DFT results

intermetallic TiNb3Mo4 [Pmmm]
functional: PET-OMat-S (machine-learned potential)
VRH shear modulus G: 35.85 GPa
VRH-averaged elastic modulus E: 101.4 GPa
ν_VRH: 0.414

intermetallic Co5Ag3 [Cmmm]
functional: PET-OMat-S (machine-learned potential)
VRH shear modulus G: 51.28 GPa
VRH-averaged elastic modulus E: 137.1 GPa
maximum phonon frequency at Γ (simulation cell): 238.6 1/cm
ν_VRH: 0.337
isotropic aggregate V_P: 4.685 km/s
transverse acoustic velocity v_T in polycrystalline form: 2.325 km/s